Simulation summary

## trigonal Cu2NaKTe2(11-20) surface (space group P-3m1), 11.0 Å thick
MACE-MPA-0 (machine-learned potential) results
surface energy per unit area: 0.4 J/m^2

## orthorhombic Cu2AsSe2S(010) surface (space group Cmc21), 3.7 Å thick
r2SCAN+rVV10 results
remark: doubtful: it includes the strain energy of another functional's geometry
surface energy per unit area: 0.3 J/m^2